First-principles data

Calculations on LaCuS2 [P21/c] with DD-r2SCANH with spin-orbit coupling yield an excess of the least direct gap over the band gap by DD-r2SCANH of 0.00 eV.

With DD-r2SCANH with spin-orbit coupling, we obtain for Mg₃HgSe₄ [P4̄3m] an excess of the least direct gap over the band gap by DD-r2SCANH of 0.00 eV.

Calculations on Cu3Cd2Al3Te6Se2 [P2] with DD-r2SCANH with spin-orbit coupling yield an excess of the least direct gap over the band gap by DD-r2SCANH of 0.00 eV.

Calculations on SiI2 [Pnma] with DD-r2SCANH with spin-orbit coupling yield an excess of the least direct gap over the band gap by DD-r2SCANH of 0.08 eV.

Calculations on BaCu₂GeSe₂S₂ [C2] with DD-r2SCANH with spin-orbit coupling yield an excess of the least direct gap over the band gap by DD-r2SCANH of 0.00 eV.

With DD-r2SCANH with spin-orbit coupling, we obtain for BiMg₂VO₆ [Cmcm] an excess of the least direct gap over the band gap by DD-r2SCANH of 0.01 eV.

With DD-r2SCANH with spin-orbit coupling, we obtain for α-bismuth tetratitanate an excess of the least direct gap over the band gap by DD-r2SCANH of 0.38 eV.

With DD-r2SCANH with spin-orbit coupling, we obtain for BaGa(BO3)F2 [P63/m] an excess of the least direct gap over the band gap by DD-r2SCANH of 0.39 eV.

With DD-r2SCANH with spin-orbit coupling, we obtain for CsZn₄(BO₃)₃ [P2/c] an excess of the least direct gap over the band gap by DD-r2SCANH of 0.04 eV.

Calculations on Lu₂CdSe₄ [Imma] with DD-r2SCANH with spin-orbit coupling yield an excess of the least direct gap over the band gap by DD-r2SCANH of 0.00 eV.

With DD-r2SCANH with spin-orbit coupling, we obtain for BiAlWO₆ [Pna2₁] an excess of the least direct gap over the band gap by DD-r2SCANH of 0.11 eV.

With DD-r2SCANH with spin-orbit coupling, we obtain for rocksalt cadmium monosulfide [Fm3̄m] an excess of the least direct gap over the band gap by DD-r2SCANH of 1.69 eV.

Calculations on KInO₂ [R3̄m] with DD-r2SCANH with spin-orbit coupling yield an excess of the least direct gap over the band gap by DD-r2SCANH of 0.14 eV.

Calculations on CaHfN₂ [R3̄m] with DD-r2SCANH with spin-orbit coupling yield an excess of the least direct gap over the band gap by DD-r2SCANH of 0.79 eV.

Calculations on SbSe₂ [C2/m] with DD-r2SCANH with spin-orbit coupling yield an excess of the least direct gap over the band gap by DD-r2SCANH of 0.36 eV.

Calculations on ZnGaSbTe [Pmm2] with DD-r2SCANH with spin-orbit coupling yield an excess of the least direct gap over the band gap by DD-r2SCANH of 0.07 eV.